Computed values

When interstitial H at the Σ3 (112)[1-10] symmetric tilt grain boundary in CsCl-type NiAl (1.24 solute atoms per nm²) is calculated with r²SCAN (remark: not checked against measurements), the segregation energy from the same sort of site in bulk NiAl (negative if bound) at the most stable site is -0.36 eV.